DFT (r2SCAN) predicts that a neutral Co antisite on the Si site (next to 5 Co, 2 Fe and 6 Si) in FeCo3Si4 in R3 (32-atom simulation cell, with respect to the elemental phases) has an E_form of 1.19 eV.
DFT-PBEsol predicts that Cs2LiAgBr3Cl in P4mm has an energy at which optical absorption first reaches 10 per micrometre of 3.892 eV, a R(589 nm) of 10.68 %, an index of refraction at 589 nm of 1.971, an imaginary refractive index (589 nm) of 0.000, an index of refraction at 193 nm of 2.386 and an imaginary refractive index (193 nm) of 0.950.
hybrid DFT (HSE06) predicts that Bi3AsSe3 in P21/m has a calculated largest gap near EF of 0.833 eV and a calculated E_gap (HOMO-LUMO) of 0.833 eV.
hybrid DFT (HSE06) gives an ordered In0.4Al0.6Sb(1 0 0) slab in Imm2 (8.9 Å slab) a calculated E_gap of 1.38 eV.
DFT-PBEsol predicts that an In2F3(0 1 0) slab in C2/m (4.3 Å slab) has an ionisation energy of 5.67 eV.
hybrid DFT (HSE06) gives the (10-10) surface of Sr2LaAg6 in P6/mmm (14.2 Å film) (remark: doubtful: it includes the strain energy of another functional's geometry) a specific surface energy of 0.68 J m-2.
DFT (r2SCAN) gives a CrRh3(1 0 0) slab in I4/mmm (7.5 Å slab) (remark: doubtful: it includes the strain energy of another functional's geometry) a specific surface energy of 2.43 J m-2.
DFT-PBEsol gives the (001) surface of SrP2 in P21/c (11.9 Å film) (remark: doubtful: the cells may differ in a second way, such as a distortion that only some of them made, so their differences needn't come from the stated change) a workfunction of 3.85 eV.
DFT (r2SCAN) gives Cd substituting for Ga in Mg5GaSn in P4/mmm (substitution level 1/8) a substitution energy of 0.46 eV.
DFT (r2SCAN) predicts that a SrAgP(11-20) slab in P63/mmc (8.7 Å slab) has an electron affinity χ of 2.96 eV.
r2SCAN+D3(BJ)-ATM gives a neutral Pd vacancy (site 2 of 3) in MoPd5 in Cmmm (36-atom host supercell) a DOS near EF (about ±0.4 eV) of 0.871 states/eV per atom.
DFT (LDA) gives the (11-20) surface of MgSc2Hf in R-3m (11.1 Å film) (remark: doubtful: it includes the strain energy of another functional's geometry) a specific surface energy of 1.40 J m-2.
PET-OMat-S (machine-learned potential) predicts that Sc4Hf3Zr3Co4 in P-1 has an average volume per atom of 19.4 Å3/atom.
DFT-PBEsol gives a slab cut parallel to the (001) plane of Mg2Pd2Ga3 (~12 Å thick, indexed on the ordered crystal's axes, outermost Ga replaced by In) a workfunction of 3.96 eV.
DFT (r2SCAN) predicts that Fe6CoPt in I4/mmm has a DOS near EF (about ±0.4 eV) of 0.443 states/eV per atom, a spin polarization near EF of -41.03 % and a maximum site-projected spin moment of 3.037 μ_B.
DFT (LDA) gives a neutral Pt interstitial in PtGaAl4 in Fddd (24-atom cell) a DOS near EF (about ±0.4 eV) of 0.222 states/eV per atom.
DFT (r2SCAN) gives a CoCr2Se4(0 0 1) slab in C2/m (5.4 Å slab) (remark: doubtful: the cells may differ in a second way, such as a distortion that only some of them made, so their differences needn't come from the stated change) a magnetic moment of 1.02 μB per atom.
hybrid DFT (HSE06) predicts that a neutral Hf vacancy (site 1 of 2) in TiHf2NbO8 in Cmm2 (24-atom simulation cell, with respect to the elemental phases) (remark: doubtful: it includes the strain energy of another functional's geometry) has an E_form of 11.05 eV.
r2SCAN+SOC predicts that the (100) surface of Ag3PTe4 in Pmn21 (4.3 Å film) (remark: doubtful: it includes the strain energy of another functional's geometry) has a specific surface energy of 0.37 J m-2.
hybrid DFT (HSE06) predicts that the (110) surface of vacancy-ordered double perovskite Rb2PdBr6 in Fm-3m (7.3 Å film) has an ionisation energy of 7.22 eV.
N12 predicts that a Sr4RhAg(0 1 0) slab in C2/c (14.4 Å slab) has a DOS near EF (about ±0.2 eV) of 0.679 states/eV per atom.
DFT (LDA) gives a Mo2CoNi(1 0 0) slab in I4/mmm (3.7 Å slab) a maximum site-projected spin moment of 0.000 μ_B.
PET-OMAD-S (machine-learned potential) gives PdCu3Au in Cm an average volume per atom of 13.2 Å3/atom.
DFT (r2SCAN) predicts that an Ag3Al5(1 1 0) slab in P4/mmm (8.1 Å slab) (remark: doubtful) has a DOS near EF (about ±0.2 eV) of 0.413 states/eV per atom.